Simulation summary

1. ordered ZrIn0.5Al0.25Ga0.25 in Cmmm, orthorhombic, ε_biax = -2% in the (001) plane: HSE06 calculated band gap Eg 0.00 eV
2. Ag2Li2TiS4 in I-42m, tetragonal, +1% strain applied along the [001] axis: LDA calculated band gap Eg 1.83 eV
3. CSe2 in Cmce, at 0.5 GPa: LDA calculated band gap Eg 1.18 eV
4. ordered In0.5Al0.5BN2 in P3m1, trigonal: HSE03 calculated band gap Eg 1.82 eV
5. GaBN2 in P-4m2, tetragonal, +2% [110] uniaxial strain, lateral dimensions fixed: HSE06 calculated band gap Eg 4.33 eV
6. Ca2MgHgAs4 in I-4m2, on the lattice of Ba2MgHgAs4: HSE06 calculated band gap Eg 0.00 eV
7. PbZnS2 in P4/mmm, on the lattice of PbZnSe2: PBEsol calculated band gap Eg 0.00 eV
8. ordered Hf0.75Zr0.25O2 in I-42m, tetragonal: LAK calculated band gap Eg 5.18 eV